DFT results

- Sr3LaMn2O8 (Amm2): r2SCAN meta-GGA (remark: the magnetic order is undecided) net magnetic moment μ 0.50 μB per atom
- (010)-oriented Ca5Zr3F22 surface (P2_12_12, No. 18): r2SCAN meta-GGA surface formation energy 0.65 J/m^2
- DyRhIn (P-62m): r2SCAN+rVV10 (remark: 4f moments left out) net magnetic moment μ 0.00 μB per atom
- MgBe2S3 (Cc, No. 9): HSE06 hybrid DFT calculated smallest direct band-gap energy E_g,dir 4.36 eV, calculated density 2.29 g/cm^3, decomposition energy (negative if stable) 64 meV per atom
- ordered Mg0.25Cd0.5Zn0.25Se (I-4, No. 82), Na_Cd defect: r2SCAN+rVV10, against HSE06's band edges acceptor transition level relative to the valence band maximum 0.44 eV, deepest defect level measured from the nearest band edge 0.44 eV
- (01-18)-oriented Ni3Si4 surface (R-3m, No. 166), no spin: r2SCAN meta-GGA work function Φ 4.53 eV
- Sr2TeF2 (P-3m1): r2SCAN meta-GGA V/N 24.5 Å^3/atom
- TiMo3Sb4O4F36 (P1, No. 1): HSE06 hybrid DFT calculated VBM–CBM gap 4.31 eV